DFT results

Q: What does LAK on r²SCAN geometries give for a Zn atom (bonded to 3 O at 1.89 to 1.92 Å) in indium zinc oxide (amorphous, 1 In per 5 Zn) (defect-free, melt-quenched sample 3) (remark: such values missed their lab check; a learned potential made the glass)?
A: The ⁶⁷Zn NQCC (C_Q) is 54.2 MHz.

Task: estimate the LAK on r²SCAN geometries result for a Zn atom (bonded to 4 O at 1.96 to 2.00 Å) in amorphous In-Zn oxide (In:Zn = 1:2) (defect-free, quenched sample 4) (remark: such values missed their lab check; a learned potential made the glass).
Answer: ⁶⁷Zn NQCC (C_Q) 20.2 MHz

Task: estimate the r²SCAN with semicore states result for a Zn atom (bonded to 4 O at 1.90 to 2.06 Å) in gallium zinc oxide (amorphous, 1 Ga per 5 Zn) (defect-free, melt-quenched sample 7) (remark: such values missed their lab check; a learned potential made the glass).
Answer: ⁶⁷Zn NQCC (C_Q) -12.0 MHz

Q: What does r2SCAN give for a Zn atom (bonded to 3 O; to 4 O without the defect; 2.80 Å from the defect) at an O vacancy holding two H (charge +2; as one H on metal and a hydroxyl; the missing O was bonded to 1 Ga and 3 Zn; nearest metals Ga at 1.7 Å, Zn at 2.3 Å, Zn at 2.8 Å, Zn at 3.0 Å and Zn at 3.4 Å) in gallium zinc oxide (amorphous, 1 Ga per 2 Zn) (remark: such values missed their lab check; a learned potential made the glass)?
A: The ⁶⁷Zn NQCC (C_Q) is 49.0 MHz and the EFG tensor asymmetry is 0.69.